Simulation summary

Crystal	Symmetry	Case	Method	Remark	Result
bixbyite In2O3	Ia-3	interstitial O, charge -1, spin 1/2, about C1 symmetry, nucleus: O with 4 In at 2.15 to 2.43 Å and 1 O at 2.23 Å, part of the defect and with the most spin	DFT-HSE06	this charge is never the stable one	principal component of A(¹⁷O) with the smallest absolute value 63.0 MHz; ¹⁷O A-tensor eigenvalue of intermediate magnitude 63.3 MHz; principal component of A(¹⁷O) with the largest absolute value -249 MHz; core correction A<sub>1c</sub> to the ¹⁷O Fermi-contact hyperfine coupling 90.1 MHz
a-InGaZnO<sub>4</sub> obtained at a quenching rate of 270 K ps⁻¹	-	Zn atom (neighbours O at 1.91, 1.95, 2.03 and 2.05 Å; H at 1.79 Å; nearest metal Ga at 3.05 Å; 1.79 Å from the defect) at interstitial H (charge 0; as H on metal; nearest metals Zn at 1.8 Å, Zn at 2.0 Å, In at 2.3 Å, Ga at 2.7 Å and Ga at 3.1 Å)	DFT-r2SCAN	a learned potential made the glass; the isotropic part lacks core polarization; this form is never the stable one in HSE06	A<sub>iso</sub>(⁶⁷Zn) -63.8 MHz; smallest-magnitude principal value of the ⁶⁷Zn hyperfine tensor -54.3 MHz; ⁶⁷Zn HFC tensor principal value of intermediate magnitude -57.5 MHz; principal ⁶⁷Zn hyperfine coupling constant of largest magnitude -79.6 MHz
layer of C adatoms on the (110) surface of RhAl with mixed Al-Rh termination	-	simulation cell of 1.01 nm² in the surface plane	rev-vdW-DF2	-	φ (coverage 1.0 nm⁻²) 5.03 eV; mean atoms-in-molecules (Bader) net charge per adsorbate at 1.0 per square nanometre -1.64 e; φ (coverage 4.0 nm⁻²) 5.01 eV; mean atoms-in-molecules (Bader) net charge per adsorbate at 4.0 per square nanometre -1.17 e; φ (coverage 5.9 nm⁻²) 5.36 eV; mean atoms-in-molecules (Bader) net charge per adsorbate at 5.9 per square nanometre -1.14 e
SiHCH2CHCH2 adsorbed on Si-terminated IrSi(011) (axes b < a < c)	-	-	RPBE//rev-vdW-DF2	the same calculation in rev-vdW-DF2 missed its lab check	ΔE<sub>f</sub> (vs. CH<sub>4</sub>(g), SiH<sub>4</sub>(g), H<sub>2</sub>(g)) 2.32 eV
amorphous fluorinated silicon oxide (SiOF) with 7 at.% fluorine (simulation cell Si<sub>36</sub>F<sub>8</sub>O<sub>68</sub>)	-	reaction Si-O + HF → Si-F + H-O of one molecule with one Si-O bond, one representative site, d(Si–O) = 1.62 Å, ∠Si–O–Si = 142°, attacked Si bound to 4 O, leaving O to 2 Si	transition-state theory on r2SCAN+rVV10	not checked against measurements; the glass is a bond-switching model; no tunnelling or back reaction	log10 prefactor (s⁻¹, incl. ZPE term, 900 °C) 11.5
amorphous GaZnO_x (Ga/Zn = 1/2)	-	Ga atom (bonded to 4 O; 2.88 Å from the defect) at interstitial H (charge -1; as a hydroxyl; nearest metals Zn at 2.3 Å, Zn at 2.4 Å, Ga at 2.6 Å, Ga at 2.6 Å and Ga at 2.9 Å)	DFT-r2SCAN	such values missed their lab check; a learned potential made the glass; metals trap two of the electrons, and in HSE06 such forms are almost never as stable as charge +1	⁷¹Ga C_Q -22.9 MHz; electric field gradient asymmetry parameter 0.73
aqueous half-reaction [Te(OH)6] + 2 e⁻ ⇌ [TeO2(OH)2]²⁻ + 2 H2O	-	-	r2SCAN-D4/SMD//B3LYP-D4 with 12 explicit outer waters	the method's mean absolute error on like measurements is 0.30 V	standard redox potential (vs. SHE) 0.40 V
amorphous Ta<sub>2</sub>O<sub>5</sub> with 4.7 OH per 100 Å² of surface	-	bis(ethylcyclopentadienyl)ruthenium adsorbed on a full inhibitor layer of aniline (bound by aniline + OH* → C6H6N* + H2O; 3.9 per nm²), less one molecule per cell,, lateral cell area: 1.27 nm²	rev-vdW-DF2//r2SCAN+rVV10	not checked against measurements; crowded by its periodic images; one patch of a glass that a learned potential made; the slab has a lower form	ΔE<sub>ads</sub> for the molecularly adsorbed state (negative = stable) -0.66 eV
diamond cubic Si	Fd-3m	interstitial Cr, with the pure elements as reservoirs	rev-vdW-DF2 with HSE06 band edges	a lower state may be missing; not checked against measurements	energy of defect formation with the Fermi level at the gap centre 2.04 eV; energetically most favorable charge state, Fermi level halfway between VBM and CBM 1 e
bare W(110) versus amorphous SiO2 with 4.1 OH per nm²	-	initial uptake of (cyclopentadienyl)trimethoxohafnium after the inhibitor acetylacetone (enol) (100 Pa; a full layer wherever it stays), precursor at 10 Pa	transition-state theory on optB88-vdW//r2SCAN+rVV10 (no better than guessing on published processes)	r2SCAN+rVV10 missed its lab check on sticking probabilities; first steps on ideal surfaces, not a film's selectivity; one patch of a glass that a learned potential made; the slab has a lower form; this approach missed its lab check on selectivity; uptake on W(110) is rough	log10 of the W(110)/SiO<sub>2</sub> uptake rate ratio at 150 °C -19.1; log10 of the W(110)/SiO<sub>2</sub> uptake rate ratio at 250 °C -17.6; log10 of the W(110)/SiO<sub>2</sub> uptake rate ratio at 350 °C -16.5
HCOOH* → CHOH* + O* on Mo(110) already carrying 5.3 × 10¹⁴ Br adatoms/cm²	-	simulation cell of 1.12 nm² in the surface plane	optB88-vdW//rev-vdW-DF2	the same calculation in rev-vdW-DF2 missed its lab check on clean surfaces' barriers; the layer rearranges into a higher form than its reference, and a lower one may exist; the barrier may be too high, as the path starts above the reactants' lowest state	activation energy (E<sub>a</sub>) relative to the adsorbed reactant state 0.33 eV
H/Ge(100)-(2×1) at one H per dimer atom	-	reaction Ge-H* + GeH4 → Ge-GeH3* + H2, lateral cell area 1.28 nm², under 10 Pa of gas	transition-state theory on HSE06-D3(BJ)//r2SCAN+rVV10	r2SCAN+rVV10 missed its lab check on sticking probabilities; other bonds change too	log10 of the net rate per site in s⁻¹ at 150 °C, for this reaction in the absence of competing ones -16.7; log10 of the net rate per site in s⁻¹ at 250 °C, for this reaction in the absence of competing ones -13.1; log10 of the net rate per site in s⁻¹ at 350 °C, for this reaction in the absence of competing ones -10.6; log10 of the net rate per site in s⁻¹ at 450 °C, for this reaction in the absence of competing ones -8.8
amorphous InZnO_x (In/Zn = 1/3)	-	O atom (bonded to 2 In and 2 Zn; 3.07 Å from the defect) at an O vacancy holding two H (charge +2; as one H on metal and a hydroxyl; the missing O was bonded to 1 In and 3 Zn; nearest metals Zn at 2.0 Å, Zn at 2.3 Å, Zn at 2.4 Å, In at 2.4 Å and Zn at 3.2 Å)	DFT-r2SCAN	such values missed their lab check; a learned potential made the glass; the sign means little, as η is near 1	¹⁷O quadrupolar coupling constant C_Q 3.46 MHz; electric field gradient asymmetry parameter 0.90
the gas-phase reaction PdCl2 → PdCl + Cl	-	-	PBE0-D3(BJ)	not checked against measurements; spin-orbit coupling is treated only roughly	bond-breaking enthalpy at 298 K 226.5 kJ mol⁻¹; reaction entropy at 298 K and 1 bar 126 J/(mol K)
pristine Cu(111)	-	reaction RuO4 → RuO4* (between the inhibitors) at a full inhibitor layer of trichloro(propyl)silane (bound by Si(nPr)Cl3 → SiC3H7Cl2* + Cl*; 2.0 per nm²), lateral cell area 1.48 nm², under 10 Pa of gas	transition-state theory on optB88-vdW//r2SCAN+rVV10	not checked against measurements; from a constrained structure, not a true saddle; the inhibitors move aside, over an unknown barrier; the top may be a constrained point on the way into the layer; with estimated vibrations	log10 of the net rate per site in s⁻¹ at 150 °C, for this reaction in the absence of competing ones 3.8; log10 of the net rate per site in s⁻¹ at 250 °C, for this reaction in the absence of competing ones 3.3; log10 of the net rate per site in s⁻¹ at 350 °C, for this reaction in the absence of competing ones 2.9
TiAl	P4/mmm, no. 123	one B atom captured by the Ti monovacancy, B coordinated by 4 Ti and 8 Al, vacancy formation energy included, B referenced to α-rhombohedral boron and removed Ti to elemental Ti	PBEsol on rescaled r2SCAN geometries	not checked against measurements; run without spin, though r2SCAN would give the crystal moments	solution energy E<sub>sol</sub> excluding zero-point energy 1.67 eV
SnO2 (P42/mnm) with As on 4.17% of the Sn sites (1.1×10²¹ cm⁻³)	-	periodic array of neutral dopants, at the undoped r2SCAN lattice, no spin-orbit coupling	TASK on r2SCAN geometries	not checked against measurements	height of the Fermi level above the conduction band bottom for rigid-band doping of the pure crystal to the same free-electron density 1.210 eV; DOS(E<sub>F</sub>) of the pristine host under equivalent rigid-band electron doping 1.8e+21 per eV per cm³
pristine Ru(0001)	-	reaction [C5H14NSi]* + Hf(MeCp)2Me(OMe) → Me* + [C5H14NSi]Hf(MeCp)2(OMe)* (Hf(MeCp)2Me(OMe) = methoxo(methyl)bis(methylcyclopentadienyl)hafnium) at a full inhibitor layer of (dimethylamino)trimethylsilane (bound by SiMe3(NMe2) → SiC5H14N* + ½ H2; 1.9 per nm²), lateral cell area: 1.57 nm²	rev-vdW-DF2//r2SCAN+rVV10	not checked against measurements	energy of the adsorbed products relative to the separated reactants 0.53 eV
N replacing O near the interface of an amorphous Al<sub>2</sub>O<sub>3</sub> layer on amorphous InGaZnO<sub>4</sub>	-	6.5 angstroms inside the InGaZnO<sub>4</sub> (amorphous) from interface 1	DFT-r2SCAN	one site in one model; a metastable level in HSE06; the glass itself may hold the carrier; the same calculation in HSE06 missed its lab check	(0/-1) charge transition level above the VBM of amorphous InGaZnO<sub>4</sub> 0.67 eV
outward N diffusion at W(110)	-	from the preferred subsurface site in the top 2.15 Å to the preferred adsorption site, at 1.8 N atoms per nm²	RPBE + harmonic transition-state theory on rescaled rev-vdW-DF2 geometries and vibrations	-	log₁₀ k (T = 200 °C, k in s⁻¹) 11.8; log₁₀ k (T = 300 °C, k in s⁻¹) 12.0; log₁₀ k (T = 400 °C, k in s⁻¹) 12.1
reaction Rh(cod)(Cp)* → Rh(cyclo[CH2CH2CHCHCH2CHCHCH])(Cp)* + H* on Rh(211)	-	cod: 1,5-cyclooctadiene	harmonic transition-state theory on RPBE//rev-vdW-DF2	-	300 °C reverse rate constant per site at unit coverages, log10(k/s⁻¹) -3.9; log10 of the reactive uptake coefficient per gas-surface collision at T = 300 °C -10.5
NiB	Cmcm	r2SCAN structure, axes a < c < b	DFT-r2SCAN	-	Sharvin conductance per unit area through the (001) plane 0.848 ×10¹⁵ S/m²; Sharvin conductance per unit area through the (100) plane 0.583 ×10¹⁵ S/m²; Sharvin conductance per unit area through the (010) plane 0.704 ×10¹⁵ S/m²; Sharvin conductance per unit area through the (110) plane 0.604 ×10¹⁵ S/m²; Sharvin conductance per unit area through the (101) plane 0.680 ×10¹⁵ S/m²; Sharvin conductance per unit area through the (011) plane 0.797 ×10¹⁵ S/m²
amorphous Al<sub>2</sub>O<sub>3</sub> with 7.2 OH per 100 Å² of surface	-	H2O adsorbed on a full inhibitor layer of ethanol (bound by EtOH + OH* → C2H5O* + H2O; 5.4 per nm²), lateral cell area: 1.11 nm²	r2SCAN+rVV10	one patch of a glass that a learned potential made; the reference surface relaxed to a lower form; the slab has a lower form	change in the surface-normal dipole moment per cell on adsorption, positive if its positive end is on the vacuum side 0.13 e Å; zero-point energy (ZPE) contribution to the adsorption energy 0.11 eV; entropy of adsorption in the harmonic approximation at 250 °C and 1 bar -146 J/(mol K)
monoclinic HfO<sub>2</sub>	-	cobalt at an interstitial site, charge 0, spin 1/2, about C1 symmetry, nucleus: Hf with 7 O at 2.10 to 2.26 Å and 1 Co at 2.75 Å, 2.75 Å from the atom with the most spin	r2SCAN on HSE06 geometries	-	net spin within the atom's Voronoi cell -0.085 electrons
LuSi	Cmcm	interstitial Si, in an open site, not as a dumbbell, lowest such form found	PBEsol + dilute-defect thermodynamics with r2SCAN vibrations	not checked against measurements	lg c<sub>d</sub> at thermal equilibrium, 400 °C, stoichiometric material, c<sub>d</sub> per lattice site -21.8; log₁₀ of the thermal-equilibrium defect concentration per lattice site at 400 °C for an 0.2 at.% Lu excess -35.6; log₁₀ of the thermal-equilibrium defect concentration per lattice site at 400 °C for an 0.2 at.% Si excess -14.5
bare C54-TiSi2(001)	-	reaction Mo(NMe2)4 → C8H23MoN4* + H* (by C-H scission; Mo(NMe2)4 = tetrakis(dimethylamido)molybdenum), 1.57 nm² cell, gas at 10 Pa	transition-state theory on optB88-vdW//r2SCAN+rVV10	r2SCAN+rVV10 missed its lab check on sticking probabilities; assumes that the H is carried off; other bonds change too; the slab has a lower form	log10 of the net rate per site in s⁻¹ at 150 °C, for this reaction in the absence of competing ones 4.1; log10 of the net rate per site in s⁻¹ at 250 °C, for this reaction in the absence of competing ones 4.1; log10 of the net rate per site in s⁻¹ at 350 °C, for this reaction in the absence of competing ones 4.1; log10 of the net rate per site in s⁻¹ at 450 °C, for this reaction in the absence of competing ones 4.1
gas-phase ion-pair process e⁻ + TaCl<sub>3</sub>(OH) → TaCl<sub>3</sub>⁺ + OH⁻ + e⁻	-	-	r2SCAN-D4//ωB97X-D3(BJ)	not checked against measurements	E<sub>th</sub> (thermochemical, 0 K) 10.75 eV
perovskite LaScO3	-	(001) film at 0% biaxial strain, space group Pnma, pseudocubic axes a ≤ b	DFT-PBEsol	not checked against measurements	length of lattice vector a 4.027 Å; unit-cell dimension b 4.027 Å; unit-cell dimension c 4.030 Å; volume per formula unit 65.34 Å³; mean octahedron–anion–octahedron bond angle 148.0 deg; maximum deviation of the cell angles from 90° 1.3 deg
wurtzite GaN	P6<sub>3</sub>mc, no. 186	complex of the nitrogen self-interstitial and a phosphorus dopant on a nitrogen site, most stable geometry for each charge state	DD-r2SCAN	not checked against measurements	relaxation volume ΔV<sub>rel</sub> of the -1 charge state, Fermi energy at the valence band edge 22.4 Å³; defect relaxation volume in charge state -1 at E<sub>F</sub> = E<sub>CBM</sub> 16.4 Å³; dΔE_f/dε for (001) in-plane biaxial strain (positive in tension), q = -1, ε<sub>F</sub> = 0 at the VBM -453 meV/%; dE_f/dε for uniaxial stress ∥ [100] (ε > 0 in tension, q = -1, E<sub>F</sub> = E<sub>VBM</sub>, min. over orientations) -164 meV/%; maximum strain derivative of the defect formation energy over orientations, uniaxial tension along [100], charge state -1, Fermi level at the VBM -133 meV/%
3C-SiC	F-43m	O on C's site, 3C polytype, charge +1, spin 1/2, about Td symmetry, nucleus: C with 4 Si at 1.88 to 1.89 Å, 3.5 Å from the atom with the most spin, mean of 12 alike	DFT-HSE06	the cell is far too small for this state	¹³C hyperfine A-tensor eigenvalue closest to zero 1.43 MHz; ¹³C hyperfine tensor eigenvalue with the second-largest absolute value 1.58 MHz; largest-magnitude principal value of the ¹³C hyperfine tensor 1.61 MHz; core contribution to A<sub>iso</sub>(¹³C) 0.29 MHz
monoclinic HfO2(010) between TiN(001) electrodes with 7.5 more O per nm²	-	O atom (bonded to 1 Al at 1.87 Å and 3 Hf at 2.18 to 2.21 Å; bonded to the added Al; 4.4 Å into the monoclinic HfO2(010) from the electrode's outer plane) at Al on Hf's site (3.4 Å into the monoclinic HfO2(010) from the electrode's outer plane) in a stack	DFT-r2SCAN	one small model of the interface	ground-state QTAIM charge of O -1.49 e; number of extra electrons on the core-ionised atom in bands within approximately 1 eV of the Fermi level 0.00
outward diffusion of S at the Al/Sc-terminated Al3Sc(111) surface	-	1.1 S atoms/nm², from its most stable site 2.15 to 4.3 Å deep to that up to 2.15 Å deep	BEEF-vdW + harmonic transition-state theory on rescaled rev-vdW-DF2 geometries and vibrations	not checked against measurements; metastable, as a structure with a displaced host atom lies over 1 eV lower; the saddle leads to a state with a displaced host atom	log₁₀ k (T = 200 °C, k in s⁻¹) 10.1; log₁₀ k (T = 300 °C, k in s⁻¹) 10.6; log₁₀ k (T = 400 °C, k in s⁻¹) 10.9